DFT results

At the DFT-LDA level, a neutral Pt-on-Ge antisite (next to 3 Pd and 6 Pt) in PdPtGe (space group P31m) (27-atom cell) shows a density of states within about 0.4 eV of the Fermi level of 0.489 states/eV per atom.
According to HISS+SOC, W2Mo3S9Se (space group Cm) has a calculated smallest direct gap of 1.997 eV and a hole mass (harmonic mean over directions) of 0.639 m_e.
According to HSE06 hybrid DFT, ordered ZnS0.6Se0.4 (space group Imm2, orthorhombic) (remark: doubtful: it includes the strain energy of another functional's geometry) has a formation energy of -0.90 eV/atom.
At the DFT-LDA level, calcium dioxide (space group C2/c, monoclinic) (remark: doubtful: it includes the strain energy of another functional's geometry) shows a formation energy of -2.41 eV/atom. In the lab, CaO2 (CaC2 type, I4/mmm) shows a formation enthalpy of -157.5 kcal/mol (298 K).
At the r2SCAN+SOC level, a neutral missing zinc atom in HfZrMoZn (space group P4mm, tetragonal) (simulation box of 32 atoms) shows a density of states within about 0.4 eV of the Fermi level of 0.824 states/eV per atom.
At the r2SCAN+D4 level, a neutral boron antisite on the aluminum site (site 1 of 2) in InAl2B2As5 (space group P1, triclinic) (30-atom cell, μ_i = μ_i(pure element)) shows a formation energy of 1.71 eV.
According to PBEsol+DMFT, iron substituting for platinum in ZrPtIn5 (space group P4/mmm, tetragonal) (1 out of 4) has a largest lasting moment of a d shell in the paramagnet of 0.664 μB and a largest instantaneous moment of a d shell of 1.898 μB.
At the vdW-DF3-opt1 level, the (001) face of zinc tungsten oxide (space group P21/c, monoclinic) (slab thickness = 10.3 Å) (remark: doubtful: it includes the strain energy of another functional's geometry) shows a surface energy of 0.94 J/m2.
At the DFT (PBEsol) level, iron substituting for nickel (site 1 of 3) in Mg2CeNi9 (space group R-3m, rhombohedral) (1 out of 36) shows a lattice constant a of 4.792 Å, a lattice constant c of 23.39 Å, a mean distance from the doped site to its 6 nearest neighbours of 2.344 Å and a change in volume per atom of 0.191 %.
According to HSE06 hybrid DFT, CoNi3Cu10 (space group C2, monoclinic) has a net magnetic moment of 0.20 μB/atom.
At the r2SCAN meta-GGA level, the (100) face of Al6AsSb5 (space group C2, monoclinic) (slab thickness = 19.3 Å) shows a calculated band gap of 0.96 eV.
At the GAM level, silicon(IV) sulfide (space group Pna21, orthorhombic) shows a formation energy of -0.58 eV/atom. In experiments on SiS2 (Ibam), the formation enthalpy is -250.6 kJ/mol (298 K).
According to r2SCAN meta-GGA, niobium substituting for titanium (3-fold site) in Ti8CN4 (space group R-3m, rhombohedral) (1 out of 16) has a density of states within about 0.4 eV of the Fermi level of 0.511 states/eV per atom.
At the BEEF-vdW level, the (110) face of full-Heusler TiMn2Ge (slab thickness = 8.2 Å) (remark: doubtful) shows a net magnetic moment of 0.71 μB/atom.
At the GFN1-xTB (tight binding) level, AlGa4NP4 (space group P1) shows a volume of 20.1 Å³/atom.
According to r2SCAN+SOC, palladium substituting for gold in Hf3Ir2Au3 (space group P-62m, hexagonal) (1 out of 9) (remark: doubtful) has a density of states within about 0.4 eV of the Fermi level of 0.456 states/eV per atom.
According to HSE06 hybrid DFT, antimony substituting for selenium in a sheet of Zr2VSe6 (1 out of 24) has a density of states within about 0.4 eV of the Fermi level of 0.052 states/eV per atom, a spin polarisation near the Fermi level of 43.54 %, a net spin moment of the cell of 7 μB and a largest spin moment on one atom of 1.835 μB.
According to PET-OMat-S (machine-learned potential), TiNbGe (space group P4/nmm, tetragonal) has a volume of 16.6 Å³/atom.
According to HSE06 hybrid DFT, a neutral Bi-on-Ni antisite in NiBiSe (space group P213) (24-atom cell) has a density of states within about 0.4 eV of the Fermi level of 0.322 states/eV per atom.
According to RS-DDH, Ca3SnF2 (space group Cmcm, orthorhombic) has a calculated widest gap near the Fermi level of 1.481 eV and a calculated gap between filled and empty levels of 1.481 eV.
According to DFT (PBEsol), a neutral missing aluminum atom (site 2 of 2) in ordered IrGa0.2Al0.8 (space group P4/mmm, tetragonal) (simulation box of 40 atoms) has a density of states within about 0.4 eV of the Fermi level of 0.169 states/eV per atom.
According to DFT (PBEsol), Ti2Nb2C3 (space group P-1, triclinic) has a density of states within about 0.4 eV of the Fermi level of 0.391 states/eV per atom.
According to DFT (PBEsol), CaCu2Si (space group P63/mmc, hexagonal) has a volume of 17.4 Å³/atom.
At the HISS level, the (010) face of Ag2CdSiSSe3 (space group Cm, monoclinic) (slab thickness = 8.2 Å) shows a calculated band gap of 2.51 eV.